Computed values

- LiSn$_{2}$Br$_{6}$ (Pnnm): r2SCAN+rVV10 colour parameter L* 48, colour parameter a* 0.00, CIELAB b* -5, C* 5
- Ba2Pd2In (Fdd2): r2SCAN colour parameter L* 75, colour parameter a* 3, CIELAB b* 5, C* 6
- Ba$_{2}$Cd$_{3}$In (Cm): r2SCAN colour parameter L* 78, colour parameter a* 5, CIELAB b* 6, C* 7
- Ni$_{3}$IrGa$_{4}$ (I4/mmm): r2SCAN colour parameter L* 74, colour parameter a* 0.00, CIELAB b* 2, C* 2